{"formula": "ordered In0.75Al0.125Ga0.125S", "sg": "Amm2", "case": "+2.4% (010) biaxial strain, out-of-plane dimension fixed", "xc": "HSE06@PBE", "calculated direct band gap [eV]": 1.607}